Computed values

Ni2PtSi (Fmmm, No. 69) was studied in HSE06, where its calculated E_gap equals 0.00 eV.

LiEuTiO4 (Pbcm, No. 57) was studied in HSE06, where its calculated E_gap equals 3.07 eV.

In7Bi5 (Cm, No. 8) was studied in r²SCAN+rVV10, where its calculated E_gap equals 0.00 eV.

Within HSE06, Sr2AgZnF8 (P-1, No. 2) is found to have a calculated E_gap of 3.06 eV.

EuSbO2Br (Cmcm, No. 63) was studied in HSE06, where its calculated E_gap equals 2.32 eV.

Within HSE06, Ta2NbMoS8 (Pmm2, No. 25) is found to have a calculated E_gap of 0.00 eV.

Within r2SCAN, HoNiGa (Pnma, No. 62) (remark: 4f levels left out) is found to have a calculated E_gap of 0.00 eV.

KGdMgSe3 (Cmcm, No. 63) was studied in HSE06, where its calculated E_gap equals 3.24 eV.

Pb4Gd3BiO14 (R-3m, No. 166) was studied in HSE06, where its calculated E_gap equals 2.42 eV.

Within r2SCAN, K3NpF6 (P21/c) is found to have a calculated E_gap of 1.27 eV.

Within r2SCAN, Y3CAs (Cmcm) is found to have a calculated E_gap of 0.00 eV.

Within r²SCAN+rVV10, CsCl3 (Pnma, No. 62) is found to have a calculated E_gap of 2.84 eV.

RbAmS2 (P63/mmc, No. 194) was studied in r²SCAN+rVV10, where its calculated E_gap equals 0.00 eV.

Cs2Tb6N2Te7 (C2/m, No. 12) was studied in r²SCAN+rVV10 (remark: 4f levels left out), where its calculated E_gap equals 1.03 eV.

Within r2SCAN, Fe6CoPd5 (Immm) is found to have a calculated E_gap of 0.00 eV.

Ba3U2O7 (C2) was studied in HSE06, where its calculated E_gap equals 1.65 eV.